Calculated properties

With r²SCAN+rVV10, we obtain for the band of the bend of OH bonded to Si (mixed with the Si-O stretch of OH bonded to Si; motion of the slab's own bonds; 2 modes per cell) at the reacting site before the step O-H* + SiPh(OMe)3 → O-SiPh(OMe)2* + MeOH on α-cristobalite SiO2(101) surface with 4.9 single silanol groups per nm² (lateral cell size 1.6 nm²) (remark: such values missed their lab check in r2SCAN+rVV10) an intensity-weighted harmonic frequency ΣI_iω_i/ΣI_i of 984 cm-1.